First-principles data

## Si3N4, struck N lattice atom, β-Si3N4, PKA off the threefold axes and bonded to 3 Si, 182-atom supercell, 0 K, recoil direction [-0.28 -0.4 0.68 1], 27° from the direction to a bonded neighbor, impact parameter 0.5 Å with the N atom 2.8 Å ahead, single trajectory, PKA energy 27.1 eV
HSE06 on r2SCAN geometries results
remark: not checked against measurements
energy stored in the relaxed damage: 9.99 eV

## Ge (space group Fd-3m, no. 227), struck Ge lattice atom, E_PKA = 11.9 eV, single run, coordination 4 Ge, 144-atom box, 0 K, recoil angle ≈3° to [111] and 3° to a PKA-to-neighbor bond vector, impact parameter b = 0.1 Å for Ge 2.5 Å ahead
PBEsol on r2SCAN geometries results
remark: not checked against measurements
energy stored in the relaxed damage: 4.45 eV

## SiGe (space group F-43m, no. 216), struck Si lattice atom, E_PKA = 15.7 eV, single run, coordination 4 Ge, 144-atom box, 0 K, recoil angle ≈3° to [111] and 3° to a PKA-to-neighbor bond vector, impact parameter b = 0.1 Å for Ge 2.4 Å ahead
RPBE on r2SCAN geometries results
remark: not checked against measurements
energy stored in the relaxed damage: 5.50 eV

## HfO2, recoiling O atom, monoclinic baddeleyite structure, axes a < b < c, β = 99°, bonded to 4 Hf, 192-atom cell at 0 K, kicked along [0.17 -1 0.28], 30° from pointing at a bonded neighbour, on a line that passes 1.1 Å from the Hf atom 1.9 Å ahead, one trajectory after a recoil of 35.7 eV
PBEsol on r2SCAN geometries results
remark: not checked against measurements
energy stored in the relaxed damage: 5.40 eV